Calculated properties

[r2SCAN meta-GGA] Ru-substituting Si at the [001] symmetric tilt Σ5 (210) grain boundary in CsCl-type RuAl, Ru substitutional site, 2.8 Å off the boundary plane, 1 solute/1.19 nm² (remark: not checked against measurements): E_seg relative to a substitutional site in bulk RuAl (negative if bound) = -0.47 eV